First-principles data

1. a regular Al-O bond near the interface of Al2O3 on As-terminated In0.5Ga0.5As(001), 1.0 Å into the amorphous Al2O3 from interface 1, the upper As-terminated (001) face of In0.5Ga0.5As against Al2O3, total charge 0, reaction: Al-O + H2 → Al-H + H-O: HISS + transition-state theory with a kT/h prefactor (remark: one path at one site in one model; the bonds that change differ from those named; not checked against measurements) decadic logarithm of the forward rate constant in 1/s, corrected for zero-point energy, at 125 °C -14.8, decadic logarithm of the forward rate constant in 1/s, corrected for zero-point energy, at 400 °C -3.2
2. •Si≡O_3 centre near the polar-face 4H-SiC/SiO₂ interface, 4.6 Å into the amorphous SiO2 from interface 1, the Si face, (0001), of 4H-SiC against SiO2, total charge 0, reaction: Si-F + H2O → Si-OH + HF: HSE06 + transition-state theory with a kT/h prefactor (remark: one path at one site in one model; the bonds that change differ from those named; an end point may not be fully relaxed; not checked against measurements) decadic logarithm of the forward rate constant in 1/s, corrected for zero-point energy, at 125 °C -7.2, decadic logarithm of the forward rate constant in 1/s, corrected for zero-point energy, at 400 °C 1.3, base-10 logarithm of the reverse rate constant (s⁻¹) including zero-point energy at 125 °C -2.8, base-10 logarithm of the reverse rate constant (s⁻¹) including zero-point energy at 400 °C 3.8
3. a regular Si-N bond near the interface of nitrided SiO2 on Si(001), 1.5 Å into the amorphous SiO2 from interface 1, total charge 0, reaction: Si-N + H2 → Si-H + H-N: RPBE + transition-state theory with a kT/h prefactor (remark: one path at one site in one model; may include a change elsewhere in the stack; the reactants have a lower arrangement; not checked against measurements) decadic logarithm of the forward rate constant in 1/s, corrected for zero-point energy, at 125 °C -10.7, decadic logarithm of the forward rate constant in 1/s, corrected for zero-point energy, at 400 °C -0.8
4. an O vacancy near the interface of amorphous HfO2 on amorphous In3GaZn2O8, 1.2 Å into the amorphous In3GaZn2O8 from interface 1, total charge +1, reaction: H in the O vacancy → the vacancy + H on a nearby anion: HISS + transition-state theory with a kT/h prefactor (remark: one path at one site in one model; not checked against measurements) decadic logarithm of the forward rate constant in 1/s, corrected for zero-point energy, at 125 °C -0.2, decadic logarithm of the forward rate constant in 1/s, corrected for zero-point energy, at 400 °C 5.4
5. an O vacancy near the interface of amorphous HfO2 on amorphous Al2O3, 5.0 Å into the amorphous Al2O3 from interface 1, total charge 0, reaction: the O vacancy + H2 → 2 H on its cations: r2SCAN + transition-state theory with a kT/h prefactor (remark: one path at one site in one model; may include a change elsewhere in the stack; not checked against measurements) decadic logarithm of the forward rate constant in 1/s, corrected for zero-point energy, at 125 °C 7.3, decadic logarithm of the forward rate constant in 1/s, corrected for zero-point energy, at 400 °C 9.8, base-10 logarithm of the reverse rate constant (s⁻¹) including zero-point energy at 125 °C -31.5, base-10 logarithm of the reverse rate constant (s⁻¹) including zero-point energy at 400 °C -13.2
6. near-interface O vacancy in a-Al₂O₃/β-Ga₂O₃(-201), 1.1 Å into the amorphous Al2O3 from interface 1, total charge +1, reaction: H in the O vacancy → the vacancy + H on a nearby anion: HISS + transition-state theory with a kT/h prefactor (remark: one path at one site in one model; not checked against measurements) decadic logarithm of the forward rate constant in 1/s, corrected for zero-point energy, at 125 °C -16.4, decadic logarithm of the forward rate constant in 1/s, corrected for zero-point energy, at 400 °C -4.2
7. regular O atom near the interface of amorphous SiO2 on β-Ga2O3(-201), 1.2 Å into the β-Ga2O3 from interface 2, total charge +1, reaction: O-H → H on another O, sought towards the channel's middle: HISS + transition-state theory with a kT/h prefactor (remark: one path at one site in one model; not checked against measurements) decadic logarithm of the forward rate constant in 1/s, corrected for zero-point energy, at 125 °C 2.8, decadic logarithm of the forward rate constant in 1/s, corrected for zero-point energy, at 400 °C 7.2, base-10 logarithm of the reverse rate constant (s⁻¹) including zero-point energy at 125 °C -1.0, base-10 logarithm of the reverse rate constant (s⁻¹) including zero-point energy at 400 °C 4.9
8. undercoordinated Si atom with one dangling bond and one bond each to Ge, O and Si in the vicinity of the interface of SiO₂ with strained Si₀.₅Ge₀.₅(001) lattice-matched to Si, 0.7 Å into the Si0.5Ge0.5 from interface 2, total charge +1, reaction: among the atoms of Si-H + H in a bond of the channel, a step that breaks Si-H and Si-H and forms Si-Si and H-H: HSE06 + transition-state theory with a kT/h prefactor (remark: one path at one site in one model; a more direct path may be much lower; the H2 is bound to the site; this method missed its lab check) decadic logarithm of the forward rate constant in 1/s, corrected for zero-point energy, at 125 °C 1.3, decadic logarithm of the forward rate constant in 1/s, corrected for zero-point energy, at 400 °C 6.3, base-10 logarithm of the reverse rate constant (s⁻¹) including zero-point energy at 125 °C 6.0, base-10 logarithm of the reverse rate constant (s⁻¹) including zero-point energy at 400 °C 9.1
9. a regular Ga-O bond near the interface of amorphous Al2O3 on amorphous In3GaZn2O8, 0.4 Å into the amorphous Al2O3 from interface 1, total charge 0, reaction: Ga-O + H2 → Ga-H + H-O: r2SCAN+rVV10 + transition-state theory with a kT/h prefactor (remark: one path at one site in one model; not checked against measurements) decadic logarithm of the forward rate constant in 1/s, corrected for zero-point energy, at 125 °C -4.8, decadic logarithm of the forward rate constant in 1/s, corrected for zero-point energy, at 400 °C 2.7
10. Ge_2Si≡Ge• near SiO₂ on relaxed Si₀.₂₅Ge₀.₇₅(001), 0.5 Å into the Si0.25Ge0.75 from interface 2, total charge 0, reaction: Ge• + H2 → Ge-H + H: LC-ωPBE + transition-state theory with a kT/h prefactor (remark: one path at one site in one model; the released atom ends up bonded, not free; the reactants have a lower arrangement; the same calculation in HSE06 missed its lab check) decadic logarithm of the forward rate constant in 1/s, corrected for zero-point energy, at 125 °C 5.9, decadic logarithm of the forward rate constant in 1/s, corrected for zero-point energy, at 400 °C 9.0
11. an O vacancy near the interface of amorphous Al2O3 on amorphous InGaZnO4, 0.7 Å into the amorphous InGaZnO4 from interface 2, total charge +1, reaction: H in the O vacancy → the vacancy + H on a nearby anion: r2SCAN + transition-state theory with a kT/h prefactor (remark: one path at one site in one model; may include a change elsewhere in the stack; not checked against measurements) decadic logarithm of the forward rate constant in 1/s, corrected for zero-point energy, at 125 °C -9.8, decadic logarithm of the forward rate constant in 1/s, corrected for zero-point energy, at 400 °C -0.3, base-10 logarithm of the reverse rate constant (s⁻¹) including zero-point energy at 125 °C 4.9, base-10 logarithm of the reverse rate constant (s⁻¹) including zero-point energy at 400 °C 8.4
12. an N vacancy near the interface of Si3N4 on the polar faces of Al0.25Ga0.75N, 3.4 Å into the amorphous Si3N4 from interface 1, the metal face, (0001), of Al0.25Ga0.75N against Si3N4, total charge +2, reaction: H in the N vacancy → the vacancy + H on a nearby anion: HSE06 + transition-state theory with a kT/h prefactor (remark: one path at one site in one model; not checked against measurements) decadic logarithm of the forward rate constant in 1/s, corrected for zero-point energy, at 125 °C -5.2, decadic logarithm of the forward rate constant in 1/s, corrected for zero-point energy, at 400 °C 2.4, base-10 logarithm of the reverse rate constant (s⁻¹) including zero-point energy at 125 °C -8.9, base-10 logarithm of the reverse rate constant (s⁻¹) including zero-point energy at 400 °C 0.2
13. dangling bond on a germanium atom with two Ge and one O nearest neighbors, in the vicinity of the GeO₂/Ge(001) interface, 0.9 Å into the Ge from interface 1, total charge 0, reaction: Ge-H → H in one of that atom's back bonds: r2SCAN + transition-state theory with a kT/h prefactor (remark: one path at one site in one model; not checked against measurements) decadic logarithm of the forward rate constant in 1/s, corrected for zero-point energy, at 125 °C -2.8, decadic logarithm of the forward rate constant in 1/s, corrected for zero-point energy, at 400 °C 3.9, base-10 logarithm of the reverse rate constant (s⁻¹) including zero-point energy at 125 °C 6.0, base-10 logarithm of the reverse rate constant (s⁻¹) including zero-point energy at 400 °C 9.0
14. a Si dangling bond (backed by two Ge and one Si) near the interface of HfO2/SiO2 on Si0.75Ge0.25(001) strained to Si, 0.6 Å into the Si0.75Ge0.25 from interface 4, the lower (001) face of Si0.75Ge0.25 against SiO2, total charge 0, reaction: Si-H → bare Si + H on a nearby anion: RPBE + transition-state theory with a kT/h prefactor (remark: one path at one site in one model; the same calculation in HSE06 missed its lab check) decadic logarithm of the forward rate constant in 1/s, corrected for zero-point energy, at 125 °C -14.2, decadic logarithm of the forward rate constant in 1/s, corrected for zero-point energy, at 400 °C -2.9
15. Si dangling bond with two Si and one O back bonds near the interface of Si(001) with a HfO₂/SiO₂ stack, 0.6 Å into the Si from interface 1, the upper (001) face of Si against SiO2, total charge 0, reaction: Si• + H2 → Si-H + H: LC-ωPBE + transition-state theory with a kT/h prefactor (remark: one path at one site in one model; the released atom ends up bonded, not free; the same calculation in HSE06 missed its lab check) decadic logarithm of the forward rate constant in 1/s, corrected for zero-point energy, at 125 °C -3.5, decadic logarithm of the forward rate constant in 1/s, corrected for zero-point energy, at 400 °C 3.4, base-10 logarithm of the reverse rate constant (s⁻¹) including zero-point energy at 125 °C 3.4, base-10 logarithm of the reverse rate constant (s⁻¹) including zero-point energy at 400 °C 7.5
16. an O vacancy near the interface of Al2O3 on Ga-terminated GaAs(001), 1.1 Å into the amorphous Al2O3 from interface 1, the upper cation-terminated (001) face of GaAs against Al2O3, total charge +1, reaction: H in the O vacancy → the vacancy + H on a nearby anion: HSE06 + transition-state theory with a kT/h prefactor (remark: one path at one site in one model; not checked against measurements) decadic logarithm of the forward rate constant in 1/s, corrected for zero-point energy, at 125 °C -4.0, decadic logarithm of the forward rate constant in 1/s, corrected for zero-point energy, at 400 °C 3.2, base-10 logarithm of the reverse rate constant (s⁻¹) including zero-point energy at 125 °C 5.9, base-10 logarithm of the reverse rate constant (s⁻¹) including zero-point energy at 400 °C 9.0